First-principles data

Crystal  Case  Theory  Surface energy [J m⁻²]
(111)-oriented L12 Cu3Pt surface  t_film = 6.4 Å  MEAM (force field)  1.4